Sb substituting for Sn in A15 Nb3Sn (Pm-3n) (1 in 8) was studied in AM05 (remark: doubtful: it includes the strain energy of another functional's geometry), where its ΔE_sub equals -0.49 eV.
Within DFT (r2SCAN), Ge substituting for Pt in L11 PtCu (R-3m) (1 in 16) (remark: doubtful) is found to have a ΔE_sub of 0.49 eV.
Within hybrid DFT (HSE06), a S atom occupying a Se lattice site (S_Se) (site 1 of 2) in CdSe (#59) (1 in 12) (remark: doubtful: it includes the strain energy of another functional's geometry) is found to have a ΔE_sub of 0.00 eV.
A Pt atom occupying a Pd lattice site (Pt_Pd) (site 2 of 2) in Pd2NiAg3Sn2 (#6) (1 in 8) was studied in r2SCAN+SOC (remark: doubtful: it includes the strain energy of another functional's geometry), where its ΔE_sub equals 0.20 eV.